- copper(I) sulfide [Pn-3m]: HSE06+D4 theoretical smallest direct gap 2.569 eV; vs measured: Cu2S (γ (chalcocite), P21/c): smallest direct gap 1.83 eV (film, 300 K, transmission and reflection)